First-principles data

AlN, magnesium–zinc defect pair (MgAl–ZnAl), charge 0, spin 1, about Cs symmetry, nucleus: Al with 4 N at 1.84 to 1.92 Å, 3.84 Å from the atom with the most spin, mean of 2 alike / PBEsol on HSE06 geometries (remark: the isotropic part lacks core polarization) / isotropic hyperfine parameter a for ²⁷Al -7.72 MHz / b(²⁷Al) = (A_∥ − A_iso)/2 0.28 MHz